First-principles data

MgZnTe3 [Pnma], temperature: 300
functional: Boltzmann equation in PET-MAD, on a structure that the potential relaxed and DFT didn't
off-diagonal fraction κ$_{OD}$/κ$_{L}$ at room temperature (phonon Boltzmann transport, MLFF): 6.86 %
relative contribution of four-phonon processes to the scattering of heat-carrying modes at room temperature, from the Boltzmann transport equation with a machine-learned potential: 7.1 %
phonon mean free path at 50% cumulative lattice thermal conductivity at room temperature (BTE, machine-learning potential): 28.0 nm
a-axis lattice thermal conductivity at room temperature (BTE, machine-learned potential): 2.03 W/(m·K)
lattice thermal conductivity along the b axis at room temperature from the Boltzmann transport equation with a machine-learning potential: 1.74 W/(m·K)
κ$_{L}$ along c at room temperature (MLIP-BTE): 1.53 W/(m·K)

Mn4CoNi3 [Im-3m]
functional: r²SCAN
site magnetic moment (max.): 3.62 μB
μ$_{0M}$: 2.26 T
unsigned degree of spin polarisation at E$_{F}$: 84 %
energy of the lowest non-ferromagnetic order relative to the ferromagnetic state: 133 meV per magnetic atom

LiPd2Sn [Fm-3m]
functional: r2SCAN, from the optical spectrum
Drude plasma energy ħω_p: 7.62 eV

TiTa$_{17}$C$_{9}$ [No. 160]
functional: r²SCAN
calculated electronic band gap: 0.00 eV

HgZn$_{2}$BeSe$_{4}$ [No. 121]
functional: r2SCAN+rVV10
calculated electronic band gap: 1.55 eV

hexagonal BaNiO₃ (barium nickel trioxide) [P6₃cm], temperature: 300
functional: r²SCAN
lattice thermal conductivity along [001] at room temperature obtained by solving the BTE with r2SCAN force constants: 36.70 W/(m·K)

Na5AgP2 [Pmn21]
functional: r²SCAN
bulk modulus B$_{0}$: 29 GPa

ScTiO$_{2}$(BO$_{3}$) [No. 9]
functional: r²SCAN
calculated min. direct gap: 3.05 eV

AcRhC$_{2}$ [No. 76]
functional: r²SCAN
net spin moment: 0.00 Bohr magnetons per atom

LiCuO$_{2}$ [No. 12], temperature: 300
functional: r2SCAN+U
lattice thermal conductivity along the most conductive direction at room temperature (BTE, r2SCAN+U): 33.19 W/(m·K)
r2SCAN+U BTE mean phonon thermal conductivity at room temperature neglecting phonon-isotope scattering: 15.71 W/(m·K)
relative weight of four-phonon processes in the scattering of heat-conducting phonons at room temperature (r2SCAN+U Boltzmann transport): 15.1 %
phonon mean free path at 50% cumulative lattice thermal conductivity at room temperature (BTE, r2SCAN+U): 16.0 nm
κ$_{ph}$,a (300 K, r2SCAN+U BTE): 6.15 W/(m·K)
lattice thermal conductivity along the b axis at room temperature (BTE, r2SCAN+U): 33.19 W/(m·K)

Al$_{2}$HfO$_{5}$ [No. 63]
functional: TASK
calculated offset of the lowest direct gap above the band gap from the TASK meta-GGA: 0.13 eV

Zr$_{3}$BeAlC$_{4}$ [No. 160]
functional: r2SCAN+rVV10
net spin moment: 0.00 Bohr magnetons per atom

Cs6Ti2O7 [P21/c], (110) surface
functional: r²SCAN
surface energy per unit area: 0.31 J m-2

ScIn$_{3}$S$_{6}$ [No. 146]
functional: HSE06
calculated electronic band gap: 2.31 eV

CaTi$_{2}$NbIn$_{2}$ [No. 123]
functional: r²SCAN
site magnetic moment (max.): 0.72 μB
μ$_{0M}$: 0.00 T
unsigned degree of spin polarisation at E$_{F}$: 0.00 %
energy of the lowest non-ferromagnetic order relative to the ferromagnetic state: -12 meV per magnetic atom

Hf$_{6}$Fe$_{16}$Ga$_{7}$ [No. 139]
functional: r²SCAN
remark: the magnetic order is undecided
site magnetic moment (max.): 2.74 μB
μ$_{0M}$: 0.00 T
unsigned degree of spin polarisation at E$_{F}$: 0.00 %
energy of the lowest non-ferromagnetic order relative to the ferromagnetic state: -2 meV per magnetic atom

BaTa$_{8}$O$_{12}$ [No. 148]
functional: r²SCAN
root mean square Fermi velocity: 2.47 10⁵ m/s
unscreened plasma frequency along a: 1.75 eV
plasma frequency for light polarized along b: 1.75 eV
c-axis plasma frequency: 2.40 eV

Ag$_{2}$MgGeTe$_{4}$ [No. 7]
functional: Boltzmann equation in r2SCAN+rVV10
relative coherence contribution to the lattice thermal conductivity at room temperature (BTE, r2SCAN): 15.67 %
ratio of largest to smallest principal lattice thermal conductivity at room temperature from the phonon Boltzmann equation at the r²SCAN level: 1.27
lattice thermal conductivity along the least conductive direction at room temperature (BTE, r2SCAN): 0.57 W/(m·K)
⟨Γ/ω⟩ (phonon BTE, r2SCAN, 300 K): 4.58 %
average lattice thermal conductivity at room temperature from the Boltzmann transport equation with r2SCAN: 0.65 W/(m·K)

MgAl$_{2}$S$_{4}$ [No. 82]
functional: r²SCAN
r2SCAN full-QHA average linear CTE at room temperature: 6.5 ppm/K
r²SCAN fraction of the positive part of CTE(300 K) compensated by modes with γ$_{i}$ < 0: 5 %

K$_{2}$UO$_{4}$ [No. 139]
functional: HSE06
ΔE$_{f}$: -2.79 eV/atom
experiment: formation enthalpy = -1921.3 kJ/mol, or -2.8447 eV/atom (298 K)

CsSb$_{2}$O$_{6}$ [No. 227]
functional: r2SCAN+rVV10
net transport spin polarization along the majority-spin direction: -100 %
root mean square Fermi velocity: 1.21 10⁵ m/s
lowest plasma frequency ω$_{p}$ along any direction: 0.71 eV
resistivity–mean free path product: 125.2 10⁻¹⁶ Ω m²
best-axis resistivity scaling figure of merit ρ$_{0}$ × λ: 125.2 10⁻¹⁶ Ω m²
resistivity times electron mean free path along the axis where the product is largest: 125.2 10⁻¹⁶ Ω m²

CsAgSiTe$_{3}$ [No. 198]
functional: r²SCAN
net spin moment: 0.00 Bohr magnetons per atom

TlPb$_{2}$InSe$_{4}$ (021) surface [No. 65]
functional: r²SCAN
surface energy per unit area: 0.21 J m-2

Li$_{3}$AgNb$_{4}$O$_{12}$ (110) surface [No. 204]
functional: r²SCAN
surface energy per unit area: 1.04 J m-2